DFT results

- Cu2CoSiSe4 [I-42m]: SCAN+rVV10 magnetization M 0.0 μB per atom
- Nb3Co4Zn [R-3m]: LDA magnetization M 0.2 μB per atom
- ε-Co3N: PBEsol magnetization M 0.6 μB per atom
- CoIn2Cu [P4/mmm]: r2SCAN (remark: not the ground state) magnetization M 0.3 μB per atom
- Sc2CoIn [Cmmm]: PBEsol magnetization M 0.1 μB per atom
- RuPtCoNi5 [P4/mmm]: r2SCAN magnetization M 1.0 μB per atom
- Fe3Si [Fm-3m], -3.6% [110] uniaxial strain, lateral dimensions fixed: HSE06 magnetization M 2.0 μB per atom; vs measured: unstrained Fe3Si (D0_3, Fm-3m): saturation moment per atom 1.15 μB (polycrystal, 300 K, MPMS magnetometry)
- CoCu2In2 [P3m1], P = 8 GPa: MVS (remark: doubtful) magnetization M 0.2 μB per atom